Simulation summary

Calculations on orthorhombic Fe2TcTl (Cmcm) with r²SCAN yield a theoretical density of 10.39 g/cc, an energy above the convex hull of competing phases of 116 meV atom⁻¹, an E_coh of 4.30 eV atom⁻¹ and a DOS at EF of 0.61 per eV per atom.
Calculations on tetragonal CaCoSi (P4/nmm) with r²SCAN yield a theoretical density of 3.86 g/cc, an energy above the convex hull of competing phases of 8 meV atom⁻¹, an E_coh of 4.30 eV atom⁻¹ and a DOS at EF of 0.43 per eV per atom.
With r²SCAN, we obtain for cubic K3PtF (Pm-3m) a theoretical density of 4.21 g/cc, an energy above the convex hull of competing phases of 91 meV atom⁻¹ and an E_coh of 3.00 eV atom⁻¹.
With r²SCAN, we obtain for orthorhombic LiGaTe2 (lithium gallium ditelluride) (Pna2_1) a theoretical density of 4.57 g/cc, an energy above the convex hull of competing phases of -26 meV atom⁻¹ and an E_coh of 2.98 eV atom⁻¹.
Calculations on tetragonal Mg27Ni8TcO36 (P4/mmm) with r2SCAN+U yield a theoretical density of 4.46 g/cc and an energy above the convex hull of competing phases of 39 meV atom⁻¹.
With r2SCAN+rVV10, we obtain for cubic RbCdBO3 (P2_13) a theoretical density of 4.34 g/cc, an energy above the convex hull of competing phases of 27 meV atom⁻¹ and an E_coh of 4.90 eV atom⁻¹.
Calculations on MgMoTeO6 (P21212) with r2SCAN+rVV10 yield a theoretical density of 4.91 g/cc, an energy above the convex hull of competing phases of 11 meV atom⁻¹ and an E_coh of 5.10 eV atom⁻¹.
Calculations on orthorhombic Cu5Sn4 (Pmm2) with r²SCAN yield a theoretical density of 8.26 g/cc, an energy above the convex hull of competing phases of 56 meV atom⁻¹, an E_coh of 3.56 eV atom⁻¹ and a DOS at EF of 0.34 per eV per atom.
Calculations on trigonal Lu27In7ZrN35 (P3) with r²SCAN yield a theoretical density of 10.52 g/cc, an energy above the convex hull of competing phases of 88 meV atom⁻¹, an E_coh of 5.97 eV atom⁻¹ and a DOS at EF of 0.11 per eV per atom.
With r²SCAN, we obtain for Zn2SiO4 (I-42d) a theoretical density of 4.67 g/cc, an energy above the convex hull of competing phases of 16 meV atom⁻¹ and an E_coh of 4.96 eV atom⁻¹. In experiments on Zn2SiO4 (willemite, R-3), the density is 4 g/cm³ (specific gravity of mineral).
With r²SCAN, we obtain for rhombohedral Y2Zr5O13 (R3) a theoretical density of 5.77 g/cc, an energy above the convex hull of competing phases of 22 meV atom⁻¹ and an E_coh of 7.46 eV atom⁻¹.
With r²SCAN, we obtain for orthorhombic In18WN20 (Pmn2_1) a theoretical density of 6.83 g/cc, an energy above the convex hull of competing phases of 24 meV atom⁻¹ and an E_coh of 3.87 eV atom⁻¹.
With GGA-PBEsol, we obtain for trigonal NaSr2(SO4)2(OH) (P3_1) a theoretical density of 3.43 g/cc and an energy above the convex hull of competing phases of 47 meV atom⁻¹.
Calculations on monoclinic Cu2Ga2Te3S (C2) with r2SCAN+rVV10 yield a theoretical density of 5.76 g/cc, an energy above the convex hull of competing phases of 29 meV atom⁻¹ and an E_coh of 3.50 eV atom⁻¹.
Calculations on rhombohedral Ti14W4B4C17 (R-3m) with r²SCAN yield a theoretical density of 7.11 g/cc, an energy above the convex hull of competing phases of 56 meV atom⁻¹, an E_coh of 7.23 eV atom⁻¹ and a DOS at EF of 0.11 per eV per atom.
With r²SCAN, we obtain for trigonal KLi5Nb6O12 (P-3m1) a theoretical density of 5.68 g/cc, an energy above the convex hull of competing phases of 9 meV atom⁻¹ and an E_coh of 5.95 eV atom⁻¹.